Simulation summary

Calculations on Ru(Me-amd)2(CO)2 adsorbed on Al-terminated RuAl(100) precovered with 14.9 Al per nm² (1.61 nm² cell, Me-amd: N,N'-dimethylacetamidinate) with rev-vdW-DF2 (remark: the surface itself rearranges; the layer is metastable) yield a d_min(Ru–Al), adsorbate Ru to surface Al of 2.86 angstrom, a d_min(N–Al), adsorbate N to surface Al of 1.99 angstrom, a d_min(C–Al), adsorbate C to surface Al of 2.00 angstrom, a d_min(O–Al), adsorbate O to surface Al of 1.83 angstrom, a d_max(Ru-N) within the adsorbate of 2.21 angstrom and a d_max(C-N) within the adsorbate of 1.47 angstrom.